Calculated properties

YCrO<sub>3</sub> (space group R-3c) was studied in r2SCAN+U, where its atomic volume equals 11 Å3/atom.